Calculated properties

When LaFeSi (space group P4/nmm) is calculated with DFT (LDA), the D(E) averaged from about 0.2 eV below to about 0.2 eV above EF is 0.907 states/eV per atom.